Calculated properties

r²SCAN predicts that SrNi2As2 (I4/mmm) has a mean atomic volume of 18.1 Å3/atom.
HSE predicts that trigonal AlSiCN (P3m1) has a mean atomic volume of 10.6 Å3/atom.